Simulation summary

| crystal | space group | case | method | remark | result |
|---|---|---|---|---|---|
| Cd2ZnMg3S4Se2 | P1 | - | PBEsol | - | conduction-band effective mass 0.19 m_e |
| Sc4SiPS2 | I-4m2 | (100) surface, 13.1 Å thick film | r2SCAN+rVV10 | doubtful: it includes the strain energy of another functional's geometry | surface energy γ 0.94 J/m2 |
| Ge2AlTaO6 | - | bismuth incorporated on the germanium sublattice in a sheet, 1 of 6 replaced | HSE12 | doubtful | EA 2.49 eV |
| Ga4As2PBi | P-42m | - | mBJ | - | conduction-band effective mass 0.06 m_e |
| MnTiSb | Pnma | (001) surface, 11.7 Å thick film | PBEsol+DMFT | - | maximum dynamically screened moment of a d shell in the paramagnetic state 3.764 μB; highest instantaneous on-site magnetic moment of the d electrons 3.849 μB |
| SiO2 | P-1 | platinum incorporated on the silicon sublattice (site 1 of 2), 1 of 12 replaced | PET-OMat-S (machine-learned potential) | doubtful | energy of substitution 9.89 eV |
| GaMg2Ba2 | P-1 | silicon incorporated on the gallium sublattice, 1 of 6 replaced | r2SCAN | - | energy of substitution 0.06 eV |
| IrLa2Ge | - | film, in (100) orientation,, ca. 11 Å thick, in the ordered crystal's own setting | r2SCAN | - | work function 3.30 eV |
| KLiO | Cmce | (001) surface, 12.8 Å film | HSEsol | - | calculated Eg (direct) 3.280 eV |
| Al2InAs3 | Pmn2_1 | (010) surface, 12.4 Å thick film | HSE06 | - | ionization energy 5.47 eV |
| HfSe2 | R-3m | 2D sheet, 1L | r2SCAN+D3(BJ) | - | cleavage energy Ecl 0.31 J/m2 |
| Ba3Se2Po | P-3m1 | neutral H interstitial, 24-atom cell | r2SCAN | doubtful: differences from other cells or methods may come from unequal k-meshes, smearings or other settings | maximum site-projected spin moment 0.412 μB |
| RhNbP | Pnma | - | PBEsol | - | incompressibility 257 GPa |
| Ti3NbCo8 | Cm | neutral Ti vacancy (next to 12 Co, 3 Nb and 1 Ti), 36-atom cell | r2SCAN | - | maximum host-atom displacement 0.332 angstrom |
| Au2GeBi2 | P-1 | (100) surface, 7.9 Å film | HSE06 | - | calculated band gap Eg 0.00 eV |
| Sr2NH | R-3m | - | HSE06 | - | calculated band gap Eg 2.76 eV |